Computed values

one Ta adatom at the triangular-microfaceted B step of the Pd(111) surface | GGA-PBEsol (remark: the same calculation in r2SCAN+rVV10 missed its lab check on metal adatoms; the adatom is metastable, as it's lower once it enters or rearranges the surface; the program warned about an electronic state) | adsorption energy at the base of the step, with respect to an isolated atom (negative means binding): -9.710 eV
isolated Nb adatom at the A-type step (square microfacet) of Ir(111) | RPBE (remark: the same calculation in r2SCAN+rVV10 missed its lab check on metal adatoms) | adsorption energy at the base of the step, with respect to an isolated atom (negative means binding): -7.955 eV